Calculated properties

Task: estimate the rev-vdW-DF2 result for atomic C on the Si/Ti-terminated C54-TiSi2(131) surface (axes a < b < c, 1.4 C atoms/nm², most stable site).
Answer: lowest of the three C normal-mode frequencies in a rigid host 275 1/cm, middle of the three vibrational frequencies of C (host atoms fixed) 342 1/cm and highest of the three vibrational frequencies of C (host atoms fixed) 869 1/cm

Task: estimate the HSE06 on r2SCAN geometries result for an O atom (bonded to 1 In and 2 Ga; 2.50 Å from the defect) at interstitial H (charge -1; as H on metal; nearest metals Ga at 1.7 Å, In at 2.2 Å, In at 2.8 Å, Ga at 2.9 Å and Ga at 3.1 Å) in amorphous In-Ga mixed oxide with a molar In-to-Ga ratio of 2:1 (remark: such values missed their lab check; a learned potential made the glass; the structure isn't a minimum in HSE06; usually not the lowest form at this charge).
Answer: ¹⁷O C_Q 4.48 MHz

Task: estimate the TASK result for near-interfacial In_i defect in an a-Al2O3/a-InGaZn4O7 stack (1.6 Å into the amorphous InGaZn4O7 from interface 2, bonded to 5 O at charge +3, bonded to 4 O + 1 Zn at charge +1) (remark: one site in one model; a metastable level in HSE06; the glass itself may hold the carrier; includes a wider rearrangement of the stack; the defect moves or rebonds away from this site; not converged with the cell's size; the same calculation in HSE06 missed its lab check).
Answer: defect level (+2/+1) above EV of a-InGaZn4O7 1.47 eV

Task: estimate the HSE06 on r2SCAN+rVV10 geometries result for polar orthorhombic ZrO2 (space group Pca2_1) with 12.5% of the cations replaced by Y and 6.25% by W (stress-free, one quasi-random Zr26Y4W2O64 cell, uniform polarization reversal with oxygen crossing the cation planes, through Pbcm).
Answer: computed Eg (at the transition state) 3.42 eV